DFT results

## monoclinic CaPd4Au8 intermetallic [#12], neutral O interstitial, supercell size: 26 atoms, reference: pure elements
DFT (LDA) results
remark: doubtful: it includes the strain energy of another functional's geometry
ΔEf: -1.11 eV

## Zn2Ti Laves phase
PBEsol+DMFT results
largest long-lived d-shell local moment in the paramagnetic state: 0.742 Bohr magnetons
largest instantaneous d-shell moment m_inst: 1.855 Bohr magnetons
QP mass enhancement: 1.640

## La2AgP2O [C2/m], (110) surface, 4.0 Å film
DFT-HSE06 results
theoretical min. direct gap: 1.155 eV

## AgCuAl2S4 [I-42m], (100) surface, 8.0 Å film
r²SCAN+D3(BJ)-ATM results
theoretical min. direct gap: 1.168 eV

## Zr2Se3Te, neutral Zr vacancy defect (next to 5 Se and 1 Te) in a sheet, supercell size: 24 atoms, reference: pure elements
DFT (LDA) results
remark: doubtful: it includes the strain energy of another functional's geometry
ΔEf: 5.54 eV

## V2CS2 [P-3m1]
rMS-RPBEl results
remark: doubtful: it includes the strain energy of another functional's geometry
E_form: -0.70 eV/atom

## zirconium titanium telluride (ZrTi3Te8), neutral Ti vacancy defect in a sheet, calculated in a cell of 36 atoms
DFT-PBEsol results
work function Φ: 5.00 eV

## (100)-oriented orthorhombic Zn2MgS2Se surface [#44], film 11.7 angstroms in thickness
DFT-HSE06 results
nearest-neighbor distance averaged over all atoms: 2.355 angstrom
vertical distance between the film's topmost and bottommost nuclei: 10.39 angstrom
shortest interatomic distance d_min: 2.285 angstrom

## triclinic Sn6GaInPt4Sr4 [#1]
EV93 results
theoretical Eg: 0.00 eV

## tetragonal NdCuAl3 intermetallic [#107], (100) facet, film 4.2 angstroms in thickness
DFT-PBEsol results
nearest-neighbor distance averaged over all atoms: 2.554 angstrom
vertical distance between the film's topmost and bottommost nuclei: 2.492 angstrom
shortest interatomic distance d_min: 2.396 angstrom

## trigonal hafnium zirconium platinum telluride (HfZrPtTe6) [#156], neutral Zr vacancy defect, calculated in a cell of 36 atoms
DFT-r2SCAN results
DOS near EF (about ±0.4 eV): 0.333 states/eV per atom

## rhombohedral TlLaSSe [#160]
DFT-r2SCAN results
E_form: -1.72 eV/atom

## hexagonal Ti4C3Ge [#194], Hf substituting for Ti (6-fold site), with 12.5% hafnium
OFR2 results
DOS near EF (about ±0.4 eV): 0.284 states/eV per atom

## hexagonal hafnium palladium arsenide (HfPdAs) [#189]
DFT-HSE06 results
theoretical Eg: 0.00 eV

## orthorhombic barium calcium zinc selenide (BaCa2ZnSe4) [#63], neutral Se vacancy defect (next to 4 Ca), supercell size: 32 atoms, reference: pure elements
PET-OMat-S (machine-learned potential) results
ΔEf: 4.07 eV

## trigonal indium gallium telluride (InGaTe) [#156], (11-20) facet, film 6.2 angstroms in thickness
DFT-HSE06 results
theoretical Eg: 0.00 eV